DFT results

| crystal | space group | method | result |
|---|---|---|---|
| Zr10GeSb6 | P-31m | DFT (r2SCAN) | average Bader volume of Zr 16.9 Å3; average Bader volume of Ge 24.1 Å3; average Bader volume of Sb 29.6 Å3 |
| CdS (cadmium sulphide) | Pm-3n, No. 223 | r2SCAN+rVV10 | average Bader volume of Cd 21.9 Å3; average Bader volume of S 32.2 Å3 |
| Cu2Si | P-62m, No. 189 | DFT (r2SCAN) | average Bader volume of Cu 11.3 Å3; average Bader volume of Si 13.5 Å3 |
| Sc3RhGa5 | Amm2, No. 38 | DFT (r2SCAN) | average Bader volume of Sc 11.9 Å3; average Bader volume of Rh 21.1 Å3; average Bader volume of Ga 20.0 Å3 |
| Sr2IrAuAl4 | Amm2, No. 38 | DFT (r2SCAN) | average Bader volume of Sr 20.4 Å3; average Bader volume of Ir 41.5 Å3; average Bader volume of Au 37.7 Å3; average Bader volume of Al 15.3 Å3 |
| Li2EuSiO4 | I-42m, No. 121 | DFT (r2SCAN) | average Bader volume of Li 3.1 Å3; average Bader volume of Eu 17.7 Å3; average Bader volume of Si 2.8 Å3; average Bader volume of O 15.4 Å3 |
| Sr2Fe3O3S2 | Pbam | DFT (r2SCAN) | average Bader volume of Sr 16.1 Å3; average Bader volume of Fe 10.3 Å3; average Bader volume of O 12.6 Å3; average Bader volume of S 23.9 Å3 |
| FeRh5In4 | P4/mmm, No. 123 | DFT (r2SCAN) | average Bader volume of Fe 10.6 Å3; average Bader volume of Rh 17.7 Å3; average Bader volume of In 14.9 Å3 |
| C15H5NO9Ru3S | P-1, No. 2 | r2SCAN+rVV10 | average Bader volume of N 10.4 Å3; average Bader volume of H 6.7 Å3; average Bader volume of Ru 14.5 Å3; average Bader volume of C 10.7 Å3; average Bader volume of O 19.9 Å3; average Bader volume of S 27.7 Å3 |
| Ba3BiRuIrO9 | Cc | DFT (r2SCAN) | average Bader volume of Ba 23.1 Å3; average Bader volume of Bi 15.8 Å3; average Bader volume of Ru 9.7 Å3; average Bader volume of Ir 11.8 Å3; average Bader volume of O 13.2 Å3 |
| YZrFe2Ge2C | Cm, No. 8 | DFT (r2SCAN) | average Bader volume of Y 14.3 Å3; average Bader volume of Zr 14.4 Å3; average Bader volume of Fe 12.5 Å3; average Bader volume of Ge 21.1 Å3; average Bader volume of C 13.6 Å3 |
| SrRhGa2 | R-3m, No. 166 | DFT (r2SCAN) | average Bader volume of Sr 20.6 Å3; average Bader volume of Rh 26.7 Å3; average Bader volume of Ga 20.3 Å3 |